Computed values

Compound  Space group  Case  Functional  Result
cubic KCdF3  No. 221  -  HSE06  computed band gap 5.07 eV
ZnGeN2  No. 33  lattice parameters set to ZnSiN2 values  rSCAN  hole conductivity effective mass (directional harmonic mean) 0.575 mₑ
Fe3CoNi  No. 42  -  PET-OMat-S (machine-learned potential)  GH 60.23 GPa; VRH Young's modulus 161.6 GPa
AgCu2Sn  No. 225  -  PET-MAD-S 1.6 (machine-learned potential)  heat of formation 0.09 eV atom⁻¹